{"compound": "interstitial O in amorphous InGaZnO4 of low density (5.53 g/cm³)", "system": "charge -1, with O bonded to In at 2.04 Å, In at 2.06 Å, In at 2.11 Å", "method": "DFT-r2SCAN", "remark": "a learned potential made the glass", "Bader effective charge of that O [e]": -1.24}